Calculated properties

Q: What does vdW-DF-C09 give for MnIr₃Al₂ (P3̄m1) (remark: doubtful: it includes the strain energy of another functional's geometry)?
A: The formation energy per atom is -0.69 eV/atom.

Task: estimate the DFT (PBEsol) result for Sc₄NO₃ (Pm3̄m).
Answer: formation energy per atom -2.87 eV/atom

Task: estimate the DFT (PBEsol) result for V₂Ir₃Zn (P4/mmm).
Answer: formation energy per atom -0.44 eV/atom

Task: estimate the WC result for HfCrIr₆ (P4/mmm) (remark: doubtful: it includes the strain energy of another functional's geometry).
Answer: formation energy per atom -0.49 eV/atom